DFT results

formula, case, theory, result
ligand-exchange intermediate for RhF6(g) + AlCl3(g) → RhClF5(g) + AlCl2F(g), "quartet, whose only reacting bonds are the old Rh-F and the new Al-F", ωB97X-D3(BJ), length of the Rh–F bond that is cleaved in the reaction 2.18 Å; Mayer bond order of the Rh–F bond broken in the reaction 0.27; length of the Al–Cl bond that is cleaved in the reaction 4.30 Å; Mayer bond order of the Al–Cl bond broken in the reaction 0.00; distance between the Rh and Cl atoms that become bonded in the reaction 3.77 Å; bond order (Mayer) of the Rh–Cl bond formed on going from reactants to products 0.02
post-reaction complex for the gas-phase ligand metathesis RhF6 + AlH3 → RhHF5 + AlH2F, S = 3/2, ωB97X-D3(BJ), length of the Rh–F bond that is cleaved in the reaction 3.97 Å; Mayer bond order of the Rh–F bond broken in the reaction 0.00; length of the Al–H bond that is cleaved in the reaction 4.23 Å; Mayer bond order of the Al–H bond broken in the reaction 0.00; distance between the Rh and H atoms that become bonded in the reaction 1.51 Å; bond order (Mayer) of the Rh–H bond formed on going from reactants to products 0.88